Computed values

* cubic boron nitride, Mg replacing B adjacent to a missing B atom, charge -1, spin 1/2, about C1 symmetry, nucleus: N with 4 B at 1.55 to 1.58 Å, 2.42 Å from the atom with the most spin: r²SCAN on HSE06 geometries (remark: the ground state is unsure; in a test radical the isotropic part was over 25% off the all-electron value) a_iso(¹⁴N) 6.98 MHz, ¹⁴N anisotropic hyperfine constant b (A∥ = a + 2b) 2.40 MHz
* aluminium nitride (AlN), interstitial N adjacent to interstitial N, charge -1, spin 1/2, about C1 symmetry, nucleus: N with 2 N at 1.33 to 1.43 Å and 2 Al at 1.80 to 2.04 Å, part of the defect, 1.33 Å from the atom with the most spin: PBEsol on HSE06 geometries a_iso(¹⁴N) 1.70 MHz, ¹⁴N anisotropic hyperfine constant b (A∥ = a + 2b) 11.6 MHz, ¹⁴N nuclear quadrupole coupling constant 3.92 MHz, Voronoi spin population of the atom 0.207 electrons
* gallium mononitride (GaN), Fe replacing Ga adjacent to S replacing N, charge +1, spin 5/2, about C3v symmetry, nucleus: N with 1 Fe at 1.93 Å and 3 Ga at 1.94 to 1.96 Å, 1.93 Å from the atom with the most spin, mean of 3 alike: r²SCAN on HSE06 geometries (remark: in a test radical the isotropic part was over 25% off the all-electron value) a_iso(¹⁴N) 5.26 MHz, ¹⁴N anisotropic hyperfine constant b (A∥ = a + 2b) 0.92 MHz
* beta-Si3N4 (P63/m), Bi on Si's site, charge -2, spin 1/2, about Cs symmetry, nucleus: N with 2 Si at 1.66 to 1.67 Å and 1 Bi at 2.39 Å, 2.39 Å from the atom with the most spin, mean of 2 alike: r²SCAN on HSE06 geometries (remark: in a test radical the isotropic part was over 25% off the all-electron value) a_iso(¹⁴N) 29.4 MHz, ¹⁴N anisotropic hyperfine constant b (A∥ = a + 2b) 4.45 MHz
* sinoite (disilicon dinitride oxide), B replacing Si adjacent to a N-on-O antisite defect, charge -1, spin 1/2, about C1 symmetry, nucleus: N with 1 B at 1.60 Å and 2 Si at 1.70 to 1.71 Å, 2.43 Å from the atom with the most spin: DFT-HSE06 a_iso(¹⁴N) 15.7 MHz, ¹⁴N anisotropic hyperfine constant b (A∥ = a + 2b) 3.22 MHz, ¹⁴N nuclear quadrupole coupling constant -2.22 MHz, asymmetry of the EFG tensor 0.23, Voronoi spin population of the atom 0.059 electrons, local s-channel spin population (PAW-sphere projection) 0.006 electrons
* magnesium monoxide (MgO), N replacing O adjacent to Ti replacing Mg, charge 0, spin 1/2, about C4v symmetry, nucleus: N with 1 Ti at 1.89 Å and 5 Mg at 2.12 to 2.16 Å, part of the defect, 1.89 Å from the atom with the most spin: DD-PBE0 on HSE06 geometries a_iso(¹⁴N) -3.75 MHz, ¹⁴N anisotropic hyperfine constant b (A∥ = a + 2b) 0.58 MHz, ¹⁴N nuclear quadrupole coupling constant -0.91 MHz, Voronoi spin population of the atom -0.029 electrons
* monoclinic hafnium(IV) oxide, N replacing O adjacent to Ti replacing Hf, charge 0, spin 1/2, on the O site with 3 Hf at a mean 2.08 Å, about C1 symmetry, nucleus: N with 1 Ti at 1.95 Å and 2 Hf at 2.16 to 2.22 Å, part of the defect and with the most spin: PBEsol on HSE06 geometries (remark: this charge is never the stable one) a_iso(¹⁴N) 14.1 MHz, ¹⁴N anisotropic hyperfine constant b (A∥ = a + 2b) 31.8 MHz, ¹⁴N nuclear quadrupole coupling constant 5.65 MHz, Voronoi spin population of the atom 0.746 electrons